Calculated properties

When a Ga atom (bonded to 4 O; 3.81 Å from the defect) at an O vacancy (charge +2; the missing O was bonded to 1 In, 1 Ga and 1 Zn; nearest metals In at 1.8 Å, Zn at 2.1 Å, Ga at 2.5 Å, Zn at 2.8 Å and Zn at 3.1 Å) in amorphous InGaZnO4 of low density (5.24 g/cm³) is calculated with DFT-r2SCAN (remark: such values missed their lab check; a learned potential made the glass; includes a lasting rearrangement of the glass), the ⁷¹Ga C_Q is 22.6 MHz and the quadrupole asymmetry parameter η is 0.73.